Calculations on SiF adsorbed on the Ir (100) facet with optB88-vdW//rev-vdW-DF2 (remark: the same calculation in rev-vdW-DF2 missed its lab check) yield a formation energy referenced to gas-phase HF, SiH<sub>4</sub> and H<sub>2</sub> of -4.06 eV.
With rev-vdW-DF2, we obtain for CHCC adsorbed on Rh(100) (remark: this method missed its lab check) a formation energy ΔE<sub>f</sub> with respect to gaseous CH<sub>4</sub> and H<sub>2</sub> of 3.79 eV.